Computed values

Crystal & Space group & Functional & Calculated band gap [eV] \\
\hline
Ga$_3$AlP$_3$Sb & R3m & HISS & 0.9 \\
BaCaLi$_2$Zn$_2$ & P$\bar{3}$m1 & HSE06 hybrid DFT & 0.0 \\